Crystal	Symmetry	Case	Method	Remark	Isotropic hf interaction constant a of ⁶⁹Ga [MHz]	Dipolar hyperfine coupling T(⁶⁹Ga) (A∥ = A_iso + 2T) [MHz]
wurtzite GaN	P63mc	Si on Ga's site next to interstitial N, charge +1, spin 1/2, about Cs symmetry, nucleus: Ga with 4 N at 1.91 to 1.94 Å, 2.6 Å from the atom with the most spin	PBEsol on HSE06 geometries	the isotropic part lacks core polarization	116	18.5